Computed values

* a-HfO2 with a surface OH coverage of 6.7 per nm², reaction [C8H17O3P]H* + Hf(NMe2)4 → [C8H17O3P]Hf(NMe2)3* + HNMe2 (Hf(NMe2)4 = tetrakis(dimethylamido)hafnium) at a full inhibitor layer of octylphosphonic acid (bound by OctPO3H2 + OH* → PC8H17O3* + H* + H2O; 5.0 per nm²), 1.19 nm² supercell, gas pressure 10 Pa: transition-state theory on optB88-vdW//r²SCAN+rVV10 (remark: not checked against measurements; from a constrained structure, not a true saddle; one patch of a glass that a learned potential made; the final products' energy is unknown; the reference layer relaxed to a lower form; with estimated vibrations) log10 of the net rate per site in s⁻¹, ignoring competing reactions (150 °C) -87.9, log10 of the net rate per site in s⁻¹, ignoring competing reactions (250 °C) -72.6, log10 of the net rate per site in s⁻¹, ignoring competing reactions (350 °C) -62.2
* TiN(111) capped by 1 ML O in the next-layer N positions, with one in three O bearing H, reaction Ru(cymene)(chd) → C16H21Ru* + H* (by C-H scission; Ru(cymene)(chd) = (1,3-cyclohexadiene)(p-cymene)ruthenium), 0.93 nm² supercell, gas pressure 10 Pa: transition-state theory on optB88-vdW//r²SCAN+rVV10 (remark: r2SCAN+rVV10 missed its lab check on sticking probabilities; crowded by its periodic images; the product can fall back, so it assumes a further step that takes 1 s; with estimated vibrations) log10 of the net rate per site in s⁻¹, ignoring competing reactions (150 °C) -24.5, log10 of the net rate per site in s⁻¹, ignoring competing reactions (250 °C) -20.7, log10 of the net rate per site in s⁻¹, ignoring competing reactions (350 °C) -19.7, log10 of the net rate per site in s⁻¹, ignoring competing reactions (450 °C) -19.1
* bare Ru(0001), reaction [C4H9S]* + TiI4 → I* + [C4H9S]TiI3 at a full inhibitor layer of butanethiol (bound by BuSH → C4H9S* + ½ H2; 5.7 per nm²), less one molecule per cell,, 1.57 nm² cell, gas at 10 Pa: transition-state theory on r²SCAN+rVV10 (remark: not checked against measurements; from a constrained structure, not a true saddle; the adsorbed precursor is ionized, so this holds only at about one per cell; the products lie above the transition state; the separated products may be too high; the top may be a constrained point on the way into the layer; with estimated vibrations) log10 of the net rate per site in s⁻¹, ignoring competing reactions (250 °C) 1.1, log10 of the net rate per site in s⁻¹, ignoring competing reactions (400 °C) 0.8, log10 of the net rate per site in s⁻¹, ignoring competing reactions (550 °C) 0.5
* a-SiO2 with a surface OH coverage of 4.1 per nm², reaction O-H* + TiI4 → O-TiI3* + HI at a full inhibitor layer of (dimethylamino)trimethylsilane (bound by SiMe3(NMe2) + H* → SiC3H9* + C2H7N; 2.8 per nm²), 1.45 nm² supercell, gas pressure 10 Pa: transition-state theory on ωB97M-V//r²SCAN+rVV10 (remark: not checked against measurements; one patch of a glass that a learned potential made; the slab has a lower form; with estimated vibrations) log10 of the net rate per site in s⁻¹, ignoring competing reactions (250 °C) -18.5, log10 of the net rate per site in s⁻¹, ignoring competing reactions (400 °C) -14.8, log10 of the net rate per site in s⁻¹, ignoring competing reactions (550 °C) -12.5
* amorphous Ta2O5 with 4.7 OH per nm², carrying the product of O-H* + Mo(NMe2)4 → O-Mo(NMe2)3* + HNMe2 (with further changes of bonds), reaction Mo(NMe2)2(NMe2·H)* + H2 → MoH(NMe2)(NMe2·H)* + HNMe2, 1.27 nm² supercell, gas pressure 10 Pa: transition-state theory on rev-vdW-DF2//r²SCAN+rVV10 (remark: not checked against measurements; one patch of a glass that a learned potential made; the precursor's own reaction is doubtful; the slab has a lower form) log10 of the net rate per site in s⁻¹, ignoring competing reactions (150 °C) -8.1, log10 of the net rate per site in s⁻¹, ignoring competing reactions (250 °C) -6.0, log10 of the net rate per site in s⁻¹, ignoring competing reactions (350 °C) -4.6, log10 of the net rate per site in s⁻¹, ignoring competing reactions (450 °C) -3.6
* amorphous MoO3 with 4.1 OH per nm² (a model of molybdenum's native oxide), reaction O-H* + Ru(tmm)(CO)3 → O-Ru(CO)3(tmm·H)* (Ru(tmm)(CO)3 = tricarbonyl(trimethylenemethane)ruthenium) at a full inhibitor layer of bis(dimethylamino)dimethylsilane (bound by SiMe2(NMe2)2 + H* → SiC4H12N* + C2H7N; 2.0 per nm²), 1.46 nm² cell, gas at 10 Pa: transition-state theory on optB88-vdW//r²SCAN+rVV10 (remark: not checked against measurements; a structure isn't fully relaxed; from a constrained structure, not a true saddle; one patch of a glass that a learned potential made; the product can fall back, so it assumes a further step that takes 1 s; with estimated vibrations) log10 of the net rate per site in s⁻¹, ignoring competing reactions (150 °C) -11.4, log10 of the net rate per site in s⁻¹, ignoring competing reactions (250 °C) -11.7, log10 of the net rate per site in s⁻¹, ignoring competing reactions (350 °C) -12.0
* Si(100)-(2×1), with one Cl on each dimer atom, reaction RuCp2 → Ru(C5H5)* + C5H5* (opening one of the surface's Si-Si bonds; RuCp2 = bis(cyclopentadienyl)ruthenium), 1.18 nm² cell, gas at 10 Pa: transition-state theory on optB88-vdW//r²SCAN+rVV10 (remark: r2SCAN+rVV10 missed its lab check on sticking probabilities; the product can fall back, so it assumes a further step that takes 1 s; with estimated vibrations) log10 of the net rate per site in s⁻¹, ignoring competing reactions (150 °C) -44.8, log10 of the net rate per site in s⁻¹, ignoring competing reactions (250 °C) -38.8, log10 of the net rate per site in s⁻¹, ignoring competing reactions (350 °C) -34.7, log10 of the net rate per site in s⁻¹, ignoring competing reactions (450 °C) -31.7
* W (110), bare, reaction Hf(NMe2)4 → C8H23HfN4* + H* (by C-H scission; Hf(NMe2)4 = tetrakis(dimethylamido)hafnium) at a full inhibitor layer of butanethiol (bound by BuSH → C4H9S* + ½ H2; 6.1 per nm²), 1.48 nm² supercell, gas pressure 10 Pa: transition-state theory on rev-vdW-DF2//r²SCAN+rVV10 (remark: not checked against measurements; from a constrained structure, not a true saddle; the final products' energy is unknown; with estimated vibrations) log10 of the net rate per site in s⁻¹, ignoring competing reactions (150 °C) -89.0, log10 of the net rate per site in s⁻¹, ignoring competing reactions (250 °C) -73.3, log10 of the net rate per site in s⁻¹, ignoring competing reactions (350 °C) -62.6
* bare Cu(111), reaction Ru(PhEt)(Et-chd) → Ru(PhEt)* + Et-chd* (Ru(PhEt)(Et-chd) = (1-ethyl-1,4-cyclohexadiene)(ethylbenzene)ruthenium) at a full inhibitor layer of aniline (bound by aniline → C6H6N* + ½ H2; 5.4 per nm²), less one molecule per cell,, 1.48 nm² cell, gas at 10 Pa: transition-state theory on r²SCAN+rVV10 (remark: not checked against measurements; a surface atom is drawn up, over an unknown barrier; from a constrained structure, not a true saddle; the final products' energy is unknown; the inhibitors move aside, over an unknown barrier; with estimated vibrations) log10 of the net rate per site in s⁻¹, ignoring competing reactions (150 °C) -31.9, log10 of the net rate per site in s⁻¹, ignoring competing reactions (250 °C) -25.7, log10 of the net rate per site in s⁻¹, ignoring competing reactions (350 °C) -21.5
* bare Mo(110), reaction MoCl5 → MoCl5* (between the inhibitors) at a full inhibitor layer of hexanethiol (bound by HexSH → C6H13S* + ½ H2; 5.9 per nm²), less one molecule per cell,, 1.54 nm² cell, gas at 10 Pa: transition-state theory on r²SCAN+rVV10 (remark: not checked against measurements; from a constrained structure, not a true saddle; the adsorbed precursor is ionized, so this holds only at about one per cell; the inhibitors move aside, over an unknown barrier; the reference layer relaxed to a lower form; the top may be a constrained point on the way into the layer; with estimated vibrations) log10 of the net rate per site in s⁻¹, ignoring competing reactions (250 °C) 4.1, log10 of the net rate per site in s⁻¹, ignoring competing reactions (400 °C) 4.1, log10 of the net rate per site in s⁻¹, ignoring competing reactions (550 °C) 4.0
* Ir (111), bare, reaction MoO2Cl2 → MoO2Cl* + Cl* at a full inhibitor layer of (dimethylamino)trimethylsilane (bound by SiMe3(NMe2) → SiC5H14N* + ½ H2; 1.9 per nm²), less one molecule per cell,, 1.59 nm² supercell, gas pressure 10 Pa: transition-state theory on optB88-vdW//r²SCAN+rVV10 (remark: not checked against measurements; the product can fall back, so it assumes a further step that takes 1 s; with estimated vibrations) log10 of the net rate per site in s⁻¹, ignoring competing reactions (250 °C) 0.9, log10 of the net rate per site in s⁻¹, ignoring competing reactions (400 °C) 0.8, log10 of the net rate per site in s⁻¹, ignoring competing reactions (550 °C) -0.7
* amorphous Si3N4 surface with 4.3 NH2 nm⁻² and 4.3 NH nm⁻², reaction CCTBA → Co2(CO)5(C6H10)* + CO (CCTBA = dicobalt hexacarbonyl tert-butylacetylene), 1.16 nm² supercell, gas pressure 10 Pa: transition-state theory on ωB97M-V//r²SCAN+rVV10 (remark: r2SCAN+rVV10 missed its lab check on sticking probabilities; a lower, reacted state exists; its edge-sharing tetrahedra may be unusually reactive; its electronic state is in doubt; one patch of a glass that a learned potential made; the adsorbed and transition states count from slightly different forms of the surface; the reference surface relaxed to a lower form; the slab has a lower form) log10 of the net rate per site in s⁻¹, ignoring competing reactions (150 °C) -3.8, log10 of the net rate per site in s⁻¹, ignoring competing reactions (250 °C) -3.1, log10 of the net rate per site in s⁻¹, ignoring competing reactions (350 °C) -2.7, log10 of the net rate per site in s⁻¹, ignoring competing reactions (450 °C) -2.3